Computed values

Within r²SCAN with semicore states, an O atom (bonded to 3 Ga at 1.85 to 1.96 Å) in Ga2O3 (amorphous) (quenched, defect-free, sample ID 5) (remark: such values missed their lab check; a learned potential made the glass) is found to have a ¹⁷O quadrupolar coupling constant C_Q of 5.05 MHz. An O atom (bonded to 2 In and 2 Zn at 1.91 to 2.19 Å) in a-InGaZnO (In:Ga:Zn = 2:1:3) (quenched, defect-free, sample ID 5) was studied in r²SCAN with semicore states (remark: such values missed their lab check; a learned potential made the glass), where its ¹⁷O quadrupolar coupling constant C_Q equals -2.91 MHz.